First-principles data

We ran DD-RSH-CAM on B replacing Ga in ZnInGaO$_4$ (indium gallium zinc oxide) (space group R3m) and found that its zero-phonon transition energy for electron capture by the q = +1 defect is 2.02 eV, its lattice relaxation energy for electron capture by the +1 charge state is 1.25 eV, its average phonon energy for electron capture in charge state +1 is 47 meV, its HR factor S, lower limit (e⁻ capture, charge state +1) is 26.4, its configuration-coordinate crossing-point barrier for electron capture by the +1 charge state is 0.12 eV and its free-to-bound emission peak (radiative electron capture, initial q = +1) is 0.77 eV.
We ran DD-RSH-CAM on Cr on Zr's site in monoclinic ZrO2 (space group P21/c) (remark: this method missed its lab check on levels) and found that its zero-phonon transition energy for electron capture by the q = 0 defect is 4.83 eV, its lattice relaxation energy for electron capture by the 0 charge state is 1.46 eV, its average phonon energy for electron capture in charge state 0 is 82 meV, its HR factor S, lower limit (e⁻ capture, charge state 0) is 17.8, its configuration-coordinate crossing-point barrier for electron capture by the 0 charge state is 1.95 eV and its free-to-bound emission peak (radiative electron capture, initial q = 0) is 3.38 eV.
We ran HSE on Ti replacing Al in B3 aluminum phosphide (remark: this method missed its lab check on levels) and found that its zero-phonon transition energy for electron capture by the q = +1 defect is 1.30 eV, its lattice relaxation energy for electron capture by the +1 charge state is 0.21 eV, its average phonon energy for electron capture in charge state +1 is 49 meV, its HR factor S, lower limit (e⁻ capture, charge state +1) is 4.3, its configuration-coordinate crossing-point barrier for electron capture by the +1 charge state is 1.43 eV and its free-to-bound emission peak (radiative electron capture, initial q = +1) is 1.09 eV.
When Rh replacing Si in ordered Ge$_{0.25}$Si$_{0.75}$ (space group P$\bar{4}$m2) (ordered alloy, 1c site with 4 Si nearest neighbors at an average distance of 2.36 Å) is calculated with DD-RSH-CAM (remark: a charge may not be stable; this method missed its lab check on levels), the zero-phonon transition energy for electron capture by the q = +1 defect is 0.46 eV.
When Bi replacing Ga in CuAu-I Ga$_{0.5}$Al$_{0.5}$As (ordered phase of the alloy) is calculated with HSE, the zero-phonon transition energy for electron capture by the q = +1 defect is 0.98 eV, the lattice relaxation energy for electron capture by the +1 charge state is 0.15 eV, the average phonon energy for electron capture in charge state +1 is 31 meV, the HR factor S, lower limit (e⁻ capture, charge state +1) is 4.7, the configuration-coordinate crossing-point barrier for electron capture by the +1 charge state is 1.17 eV and the free-to-bound emission peak (radiative electron capture, initial q = +1) is 0.83 eV.
When the Cl interstitial in alpha-aluminum fluoride (space group R$\bar{3}$c) is calculated with HSE (remark: a lower state may be missing; the guest may have taken a host atom's site; this method missed its lab check on levels), the zero-phonon transition energy for electron capture by the q = 0 defect is 5.28 eV, the lattice relaxation energy for electron capture by the 0 charge state is 2.15 eV, the free-to-bound emission peak (radiative electron capture, initial q = 0) is 3.12 eV and the FWHM at 300 K of the luminescence from electron capture by a centre of charge 0 is 0.93 eV.
We ran HSE on the Ru interstitial in rhombohedral yttrium oxyfluoride (space group R$\bar{3}$m) (remark: a lower state may be missing; this method missed its lab check on levels) and found that its zero-phonon transition energy for hole capture by the q = +1 defect is 4.01 eV, its Franck–Condon relaxation energy on hole trapping by the +1 charge state is 1.55 eV, its average phonon energy for hole capture in charge state +1 is 55 meV, its lower bound to the Huang-Rhys S factor for hole capture at a centre in charge state +1 is 28.2, its classical barrier height E$_b$ for nonradiative h⁺ capture at q = +1 is 0.97 eV and its E$_{em}$ (radiative h⁺ capture, initial charge +1) is 2.45 eV.
We ran DD-RSH-CAM on Mo replacing Al in ordered Sc$_{0.125}$Al$_{0.875}$N (space group Cm) (ordered compound, not a random alloy, Wyckoff site 2a, 4 × N at d$_{avg}$ = 1.91 Å) and found that its zero-phonon transition energy for electron capture by the q = +2 defect is 3.83 eV, its lattice relaxation energy for electron capture by the +2 charge state is 0.80 eV, its average phonon energy for electron capture in charge state +2 is 93 meV, its HR factor S, lower limit (e⁻ capture, charge state +2) is 8.6, its configuration-coordinate crossing-point barrier for electron capture by the +2 charge state is 2.86 eV and its free-to-bound emission peak (radiative electron capture, initial q = +2) is 3.03 eV.